With r²SCAN (VASP, unrelaxed), we obtain for the arsenic impurity in a cavity of the amorphous Ti0.50Si0.50 overlayer at its contact with the silicon substrate (site 2, neighbouring 2 Ti and 6 Si, sample 1) a segregation energy from the bulk of 2.98 eV and a shift of the electron barrier of 0.06 eV.

Calculations on a (10-12) grain boundary in Ru with interstitial O at site 3 with DFT-r2SCAN yield a segregation energy per defect of -1.00 eV and an excess volume of 0.604 Å.

Calculations on (HO)3Si-OH + COF2 (exchange) with MP2 (Psi4, basis: jun-cc-pV(Q+d)Z) yield a barrier of 1.196 eV.

With DFT-r2SCAN, we obtain for the Cu Σ9(221) GB with interstitial C (site 1) and substitutional O (large-volume site) and S (small-volume site) a segregation energy per defect of -0.7 eV, a boundary energy of -0.89 J/m² and an excess volume of 1.95 Å.

Calculations on the insertion reaction of CCl(NH2) with the H3Si–SiH3 σ bond with CCSD(T) (Psi4, basis: cc-pV(T+d)Z) yield an insertion barrier of 47.00 kJ/mol.

Calculations on a (11-24) grain boundary in Ru with interstitial C at site 2 with r²SCAN (our DFT code, on a learned potential's structure, mesh ang: 32) yield a segregation energy per defect of -1.25 eV.

Calculations on the Ru (11-23) GB with S_i (site 1) + S_i (site 2) + Ru vacancy (loose site) + O_Ru (tight site) with DFT-r2SCAN yield an excess volume of 1.72 Å and a specific resistance of 0.962 fΩ m².

Calculations on oxygen on +2%-strained Ir_ML/Rh(111) with the mean of r²SCAN and BEEF-vdW yield a O adsorption energy at 1/4 ML of -1.73 eV, a change in work function at 1/4 ML of 0.16 eV and an energy of swapping the top two layers under oxygen of -0.24 eV/atom.